First-principles data

compound; symmetry; theory; result
Lu1 Po6 Rb3 Sc2; C2/m; HSE06 hybrid DFT; "Hill shear modulus 16.41 GPa; Young's modulus (Voigt–Reuss–Hill average) 41.01 GPa; RbScPo₂–RbLuPo₂ mixing energy (R3̄m endmembers as reference) 2.037 meV/atom; Poisson's ratio (Voigt–Reuss–Hill average) 0.250; longitudinal sound velocity v_l (polycrystalline) 2.744 km/s; shear sound speed (polycrystalline) 1.585 km/s"
Ga3 Mg4 Pt2; C2/m; MACE-MPA-0 (machine-learned potential); "Hill shear modulus 28.69 GPa; Young's modulus (Voigt–Reuss–Hill average) 75.88 GPa; Poisson's ratio (Voigt–Reuss–Hill average) 0.322; longitudinal sound velocity v_l (polycrystalline) 3.939 km/s; shear sound speed (polycrystalline) 2.017 km/s; θ_D^el 255.6 K"
Ga1 O5 Sr1 W1; C2/c; PET-MAD-S 1.6 (machine-learned potential); "Hill shear modulus 49.77 GPa; Young's modulus (Voigt–Reuss–Hill average) 130.7 GPa; Poisson's ratio (Voigt–Reuss–Hill average) 0.313; longitudinal sound velocity v_l (polycrystalline) 5.302 km/s; shear sound speed (polycrystalline) 2.768 km/s; θ_D^el 387.6 K"
Ga2 Ni5 Si1; I4/mmm; SevenNet-0 (machine-learned potential); "Hill shear modulus 41.23 GPa; Young's modulus (Voigt–Reuss–Hill average) 115.7 GPa; elastic modulus C11 250.3 GPa; elastic modulus C12 167.8 GPa; elastic modulus C13 184.1 GPa; elastic modulus C33 210.2 GPa"
Ga1 Se2 Tl1; I4/mcm; DFT (PBEsol); "Hill shear modulus 16.59 GPa; Young's modulus (Voigt–Reuss–Hill average) 42.69 GPa; elastic modulus C11 49.86 GPa; elastic modulus C12 20.76 GPa; elastic modulus C13 18.79 GPa; elastic modulus C33 92.32 GPa"
Ca2In3; Fdd2; MACE-MPA-0 (machine-learned potential); "Hill shear modulus 18.76 GPa; Young's modulus (Voigt–Reuss–Hill average) 47.42 GPa; Poisson's ratio (Voigt–Reuss–Hill average) 0.264; longitudinal sound velocity v_l (polycrystalline) 3.442 km/s; shear sound speed (polycrystalline) 1.949 km/s; θ_D^el 211.1 K"
Fe2Co2Ni3Au5; Cm; MACE-MPA-0 (machine-learned potential); "Hill shear modulus 54.33 GPa; Young's modulus (Voigt–Reuss–Hill average) 145.9 GPa; max. Γ phonon freq. (computed cell) 212.4 cm⁻¹; FeCoNi₄–FeCoAu₄ mixing energy (Amm2 endmembers as reference) 52.52 meV/atom; Poisson's ratio (Voigt–Reuss–Hill average) 0.343; longitudinal sound velocity v_l (polycrystalline) 4.097 km/s"
Cu1 Ga1 Mg4; C2/c; SevenNet-0 (machine-learned potential); "Hill shear modulus 9.80 GPa; Young's modulus (Voigt–Reuss–Hill average) 27.16 GPa; Poisson's ratio (Voigt–Reuss–Hill average) 0.385; longitudinal sound velocity v_l (polycrystalline) 4.053 km/s; shear sound speed (polycrystalline) 1.750 km/s; θ_D^el 217.1 K"
Au1 N3 Ti4; P6₃/mmc; PET-OMat-S (machine-learned potential); "Hill shear modulus 103.1 GPa; Young's modulus (Voigt–Reuss–Hill average) 264.9 GPa; elastic modulus C11 354.2 GPa; elastic modulus C12 123.6 GPa; elastic modulus C13 133.4 GPa; elastic modulus C33 356.6 GPa"
Mn3Zn2Ga2; C2/m; PET-OMat-S (machine-learned potential); "Hill shear modulus 36.37 GPa; Young's modulus (Voigt–Reuss–Hill average) 95.01 GPa; Poisson's ratio (Voigt–Reuss–Hill average) 0.306; longitudinal sound velocity v_l (polycrystalline) 4.193 km/s; shear sound speed (polycrystalline) 2.216 km/s; θ_D^el 306.5 K"
Ba2SrB2O6; C2/m; SevenNet-l3i5+D3(BJ) (machine-learned potential); "Hill shear modulus 33.89 GPa; Young's modulus (Voigt–Reuss–Hill average) 88.77 GPa; Poisson's ratio (Voigt–Reuss–Hill average) 0.310; longitudinal sound velocity v_l (polycrystalline) 5.020 km/s; shear sound speed (polycrystalline) 2.636 km/s; θ_D^el 357.1 K"
C2 Se1 Sn1 V4; P6̄m2; SevenNet-l3i5 (machine-learned potential); "Hill shear modulus 55.31 GPa; Young's modulus (Voigt–Reuss–Hill average) 148.8 GPa; elastic modulus C11 224.3 GPa; elastic modulus C12 123.0 GPa; elastic modulus C13 125.1 GPa; elastic modulus C33 244.9 GPa"